crystal; symmetry; case; method; remark; result
NbMoSe₃Te; P3m1, #156; -; rev-vdW-DF2; -; density of states within about 0.4 eV of the Fermi level 0.477 states/eV per atom
HfTiNO; R3m, #160; substitutional F impurity at the O site, 14.3% F substitution; LDA; -; density of states within about 0.4 eV of the Fermi level 0.434 states/eV per atom
Ge₂SiC; P4̄m2, #115; neutral Ge antisite on the Si site, 32-atom simulation cell; PBE; -; density of states within about 0.4 eV of the Fermi level 0.065 states/eV per atom
Pb₂Ge₂S₃Te₃; Cm, #8; -; LDA; -; density of states within about 0.4 eV of the Fermi level 0.450 states/eV per atom
Zr4CN3; P2/m; Cl substituting for N (site 1 of 3), 1 in 12; PBEsol; -; density of states within about 0.4 eV of the Fermi level 0.260 states/eV per atom
CuGaGe₂O₆; R3, #146; -; PBE+D3; -; density of states within about 0.4 eV of the Fermi level 0.106 states/eV per atom
NbMo3S8; P-6m2; neutral S vacancy (site 1 of 4), 36-atom cell; GFN1-xTB (tight binding); doubtful: it relaxed to a cell whose proportions differ from the given one's by over 8%; density of states within about 0.4 eV of the Fermi level 0.285 states/eV per atom
NiSi₂ (nickel silicide); Fm3̄m, #225; neutral vacancy on the Si sublattice, 24-atom simulation cell; PBE; -; density of states within about 0.4 eV of the Fermi level 0.293 states/eV per atom
Co₂Al₃ intermetallic; C2/m, #12; substitutional Fe impurity at the Co site, 25% Fe substitution; PBEsol; -; density of states within about 0.4 eV of the Fermi level 0.615 states/eV per atom
Be₄PdZn intermetallic; F4̄3m, #216; substitutional Al impurity at the Zn site, 1/4 substitution; TPSS; -; density of states within about 0.4 eV of the Fermi level 0.145 states/eV per atom
Fe₂CuPdN (iron copper palladium nitride); P4/mmm, #123; -; PBEsol; -; "density of states within about 0.4 eV of the Fermi level 0.754 states/eV per atom; spin polarisation near the Fermi level -69.75 %; largest spin moment on one atom 2.410 μB"
SnGe (tin germanide); F4̄3m, #216; -; r2SCAN; -; density of states within about 0.4 eV of the Fermi level 0.040 states/eV per atom
GeSiCSn; P3m1, #156; ε_biaxial = -3%, strain plane (0001) in the ordered-cell basis; PBE; -; density of states within about 0.4 eV of the Fermi level 0.116 states/eV per atom
Pt₅CdAs (platinum cadmium arsenide); P4/mmm, #123; -; PBE; doubtful; density of states within about 0.4 eV of the Fermi level 0.426 states/eV per atom
Ti₃NiSi₄ (titanium nickel silicide); Pm, #6; substitutional As impurity at the Si site (next to 2 Ni, 3 Si and 4 Ti), 25% As substitution; WC; -; density of states within about 0.4 eV of the Fermi level 0.612 states/eV per atom
ZrTiSi₄ (zirconium titanium silicide); F222, #22; -; PBE; -; density of states within about 0.4 eV of the Fermi level 0.360 states/eV per atom
Co4HfZrSi4; Cmmm; -; MS2; -; density of states within about 0.4 eV of the Fermi level 0.440 states/eV per atom
HfTiSe₂Te₂; P3m1, #156; -; PBE+D3(BJ); doubtful; density of states within about 0.4 eV of the Fermi level 0.342 states/eV per atom
ZnSiAs₂; R3m, #160; substitutional Ga impurity at the Zn site, 7.69% Ga substitution; LDA; -; density of states within about 0.4 eV of the Fermi level 0.163 states/eV per atom
TaCoW2; F-43m; -; LDA; not the ground state; "density of states within about 0.4 eV of the Fermi level 0.938 states/eV per atom; spin polarisation near the Fermi level -5.66 %; largest spin moment on one atom 1.037 μB"
HfVS4; P-3m1; Nb substituting for V, 1 in 4; rev-vdW-DF2; -; "density of states within about 0.4 eV of the Fermi level 0.374 states/eV per atom; spin polarisation near the Fermi level 64.16 %; net spin moment of the cell 3.949 μB; largest spin moment on one atom 1.227 μB"
AgPtNi₂Cd₃Sn₃; Pm, #6; -; PBE; -; "density of states within about 0.4 eV of the Fermi level 0.349 states/eV per atom; energy of mixing from Pt2Ni2Cd3Sn3 and Ag2Ni2Cd3Sn3 in the Pm structure 4.701 meV/atom"
TaMoN₂ (tantalum molybdenum nitride); P6̄, #174; substitutional Nb impurity at the Ta site (6-fold site), 16.7% Nb substitution; r2SCAN; -; density of states within about 0.4 eV of the Fermi level 0.498 states/eV per atom
W3MoSi8; P2/m; Al substituting for Si (site 4 of 4), 1 in 16; PBE; doubtful; density of states within about 0.4 eV of the Fermi level 0.182 states/eV per atom
TaNb₄N₅ (tantalum niobium nitride); Amm2, #38; -; PBE; -; density of states within about 0.4 eV of the Fermi level 0.115 states/eV per atom
MoSiC₂; P3m1, #156; neutral vacancy on the Si sublattice (site 1 of 2), 32-atom simulation cell; r2SCAN; -; density of states within about 0.4 eV of the Fermi level 0.400 states/eV per atom
RhCoAl₂ intermetallic; P4/mmm, #123; -; PBE; -; "density of states within about 0.4 eV of the Fermi level 0.356 states/eV per atom; spin polarisation near the Fermi level 17.76 %; largest spin moment on one atom 0.322 μB"
Ru₂Pt intermetallic; Immm, #71; neutral Ru antisite on the Pt site, 27-atom simulation cell; PBE; -; density of states within about 0.4 eV of the Fermi level 0.907 states/eV per atom
Si₇C; P4̄3m, #215; substitutional N impurity at the Si site (next to 1 C), 1/28 substitution; GFN1-xTB (tight binding); -; density of states within about 0.4 eV of the Fermi level 0.218 states/eV per atom
zinc-blende InBi; -; substitutional Cd impurity at the In site, 1/16 substitution; PBE; -; density of states within about 0.4 eV of the Fermi level 0.179 states/eV per atom
TlPb intermetallic; R3̄m, #166; substitutional Ga impurity at the Tl site, 25% Ga substitution; PBE; -; density of states within about 0.4 eV of the Fermi level 0.442 states/eV per atom
Au₂InGa₂ intermetallic; P6₃/mmc, #194; neutral Au antisite on the In site, 30-atom simulation cell; r2SCAN; -; density of states within about 0.4 eV of the Fermi level 0.334 states/eV per atom